Simulation summary

When the gas-phase dissociative electron attachment e⁻ + RhCp(CO)(thf) → Rh(CO)(thf)⁻ + Cp (thf: tetrahydrofuran) is calculated with ωB97M-V//ωB97X-D3(BJ) (remark: not checked against measurements), the thermochemical threshold energy at 0 K is 2.28 eV.
When the gas-phase ion-pair formation e⁻ + PtMe2(PMe3) → PtMe(PMe3)⁺ + CH3⁻ + e⁻ is calculated with ωB97M-V//ωB97X-D3(BJ) (remark: not checked against measurements), the thermochemical threshold energy at 0 K is 8.35 eV.
When the gas-phase dissociative ionization e⁻ + BCpMe2 → BMe2⁺ + Cp + 2 e⁻ is calculated with B2GP-PLYP-D3(BJ)//ωB97X-D3(BJ) (remark: not checked against measurements), the thermochemical threshold energy at 0 K is 9.64 eV.
We ran CCSD(T)//ωB97X-D3(BJ) on electron-impact ion-pair formation from gas-phase Pt(CO)₃(PH₃) producing Pt(CO)₂(PH₃)⁻ and CO⁺ (remark: not checked against measurements) and found that its thermochemical threshold energy at 0 K is 13.92 eV.
We ran B2GP-PLYP-D3(BJ)//ωB97X-D3(BJ) on the gas-phase dissociative electron attachment e⁻ + Ni(OH)(dmamp) → Ni(dmamp)⁻ + OH (dmamp: 1-dimethylamino-2-methyl-2-propoxo) (remark: not checked against measurements; a ground state's spin is unsure; an electronic state is unsure) and found that its thermochemical threshold energy at 0 K is 4.32 eV.
When the gas-phase dissociative electron attachment e⁻ + TaCl4(Me-amd) → TaCl3(Me-amd) + Cl⁻ (Me-amd: N,N'-dimethylacetamidinato) is calculated with PBE0-D3(BJ)//ωB97X-D3(BJ) (remark: not checked against measurements), the thermochemical threshold energy at 0 K is 0.37 eV.
We ran CCSD(T)//ωB97X-D3(BJ) on the gas-phase dissociative ionization e⁻ + Sc(NCO)3 → Sc(NCO)2⁺ + NCO + 2 e⁻ (remark: not checked against measurements) and found that its thermochemical threshold energy at 0 K is 12.22 eV.
We ran CCSD(T)//ωB97X-D3(BJ) on the gas-phase dissociative ionization e⁻ + 1,2,4,5-C6H2F4 → C6H2F3 (SMILES Fc1[c]cc(F)c(F)c1) + F⁺ + 2 e⁻ (parent molecule: 1,2,4,5-tetrafluorobenzene) and found that its thermochemical threshold energy at 0 K is 22.63 eV.
When the gas-phase dissociative electron attachment e⁻ + P(SiMe3)Cl2 → PCl2⁻ + SiMe3 is calculated with r²SCAN-D4//ωB97X-D3(BJ) (remark: not checked against measurements), the thermochemical threshold energy at 0 K is 1.25 eV.
We ran r²SCAN-D4//ωB97X-D3(BJ) on the gas-phase dissociative electron attachment e⁻ + YH(NEtMe)2 → YH(NEtMe)⁻ + NEtMe (remark: not checked against measurements) and found that its thermochemical threshold energy at 0 K is 2.88 eV.
We ran ωB97M-V//ωB97X-D3(BJ) on the gas-phase dissociative ionization e⁻ + PtMe2(PMe3) → PtMe(PMe3)⁺ + CH3 + 2 e⁻ (remark: not checked against measurements) and found that its thermochemical threshold energy at 0 K is 8.41 eV.
When the gas-phase dissociative ionization e⁻ + Cr(CO)4(PMe3) → Cr(CO)3(PMe3) + CO⁺ + 2 e⁻ is calculated with ωB97M-V//ωB97X-D3(BJ) (remark: not checked against measurements), the thermochemical threshold energy at 0 K is 15.83 eV.
We ran r²SCAN-D4//ωB97X-D3(BJ) on the gas-phase dissociative electron attachment e⁻ + Pt(NH2)(acac) → Pt(acac) + NH2⁻ (acac: acetylacetonato) (remark: not checked against measurements) and found that its thermochemical threshold energy at 0 K is 3.23 eV.
When the gas-phase dissociative ionization e⁻ + Mg(SMe)2 → Mg(SMe) + SMe⁺ (rearranged) + 2 e⁻ is calculated with PBE0-D3(BJ)//ωB97X-D3(BJ) (remark: not checked against measurements), the thermochemical threshold energy at 0 K is 11.05 eV.
We ran PBE0-D3(BJ)//ωB97X-D3(BJ) on the gas-phase dissociative electron attachment e⁻ + MgCp(OtBu) → MgCp⁻ + OtBu (remark: not checked against measurements) and found that its thermochemical threshold energy at 0 K is 3.00 eV.
When the gas-phase ion-pair formation e⁻ + PH(NEt2)2 → P(NEt2)2⁺ + H⁻ + e⁻ is calculated with PBE0-D3(BJ)//ωB97X-D3(BJ) (remark: not checked against measurements), the thermochemical threshold energy at 0 K is 7.78 eV.
When the gas-phase dissociative electron attachment e⁻ + Se(NHMe)(NEtMe) → Se(NHMe) + NEtMe⁻ is calculated with r²SCAN-D4//ωB97X-D3(BJ) (remark: not checked against measurements), the thermochemical threshold energy at 0 K is 1.09 eV.
We ran ωB97M-V//ωB97X-D3(BJ) on the gas-phase process Co(CO)₂(NO)·THF + e⁻ → Co(CO)₂(NO)⁻ + THF⁺ + e⁻ (thf: tetrahydrofuran) (remark: not checked against measurements; spin-contaminated) and found that its thermochemical threshold energy at 0 K is 8.42 eV.
We ran ωB97M-V//ωB97X-D3(BJ) on the gas-phase dissociative electron attachment e⁻ + Mg(NEtMe)2 → Mg(NEtMe)⁻ + NEtMe (remark: not checked against measurements) and found that its thermochemical threshold energy at 0 K is 1.87 eV.
When the gas-phase dissociative ionization e⁻ + FeCpCl → FeCl⁺ + Cp + 2 e⁻ is calculated with CCSD(T)//ωB97X-D3(BJ) (remark: not checked against measurements), the thermochemical threshold energy at 0 K is 12.03 eV.
When the electron-attachment-induced cleavage of vapor-phase TaCl₄(NiPr₂) into neutral TaCl₃(NiPr₂) and the atomic chlorine anion is calculated with r²SCAN-D4//ωB97X-D3(BJ) (remark: not checked against measurements), the thermochemical threshold energy at 0 K is 0.20 eV.
We ran CCSD(T)//ωB97X-D3(BJ) on the gas-phase dissociative electron attachment e⁻ + Al(CH2tBu)Cl2 → AlCl2⁻ + CH2tBu (remark: not checked against measurements) and found that its thermochemical threshold energy at 0 K is 1.11 eV.
When the gas-phase dissociative ionization e⁻ + Cu(acac)(py) → Cu(py) + acac⁺ (rearranged) + 2 e⁻ (acac: acetylacetonato, py: pyridine) is calculated with r²SCAN-D4//ωB97X-D3(BJ) (remark: not checked against measurements), the thermochemical threshold energy at 0 K is 12.58 eV.
We ran PBE0-D3(BJ)//ωB97X-D3(BJ) on the gas-phase dissociative electron attachment e⁻ + P(iPr)3 → P(iPr)2 + iPr⁻ (remark: not checked against measurements) and found that its thermochemical threshold energy at 0 K is 3.02 eV.